Sc3Te4 (Pbam), I substituting for Te (4-fold site), 1 in 16
functional: PET-OMat-S (machine-learned potential)
ΔE_sub: 0.24 eV

AlGaInSb3 (P2), Si_In, substituted fraction x = 1/4
functional: MS1
remark: doubtful: it includes the strain energy of another functional's geometry
ΔE_sub: 1.37 eV

Ge2Mg3O8Zn (R-3m), In_Ge, substituted fraction x = 1/4
functional: PBEsol
ΔE_sub: 2.84 eV

CSc5Se4 (I4/m), I_Se, substituted fraction x = 1/12
functional: GAM
remark: doubtful: it includes the strain energy of another functional's geometry
ΔE_sub: 1.99 eV